First-principles data

compound; symmetry; case; functional; remark; result
C4Br4S3; P-1; +0.75% biaxial strain in the (010) plane; r2SCAN+D3(BJ); -; mean electron effective mass 1.53 electron masses
Gd2Cu2S5; P4_2/m, No. 84; -; HSE06; -; computed band gap 0.0 eV
WMoRuNi; Pmm2, No. 25; -; r2SCAN; -; formation energy 0.1 eV per atom
Nb3Co2PtSi3; P3m1; -; MS1; -; net magnetic moment 0.1 μB per atom
CH4N2Se; Pnma, No. 62; -; r2SCAN+D3(BJ); -; mean electron effective mass 1.43 electron masses
NaIn2Br3; Immm, No. 71; Immm ordered phase; HSE06; -; computed band gap 2.3 eV
C3H5N3O8; Cmc2_1, No. 36; -0.5% (001) biaxial strain; rVV10; doubtful; mean electron effective mass 6.50 electron masses
Zr4Pt4SiGe3; Pm; -; PBEsol; -; volume 17 Å³ per atom
UOsB4; Cmmm, No. 65; -; OFR2; doubtful: it includes the strain energy of another functional's geometry; formation energy -0.5 eV per atom
Cu3Ag; I4/mmm, No. 139; cell parameters taken from Cu3In; r2SCAN+SOC; doubtful; mean Fermi velocity 11.15 10⁵ m/s
NiPt3Si8; Pm-3m, No. 221; +1.2% (110) biaxial strain; PET-OMAD-S (machine-learned potential); -; "energy relative to the unstrained cell 1.577 meV/atom; mean in-plane stress, positive in tension 1.555 GPa"
Sc5Bi4S; I4/mmm; on the lattice of Sc5Sb4S; HSE06; -; computed band gap 0.0 eV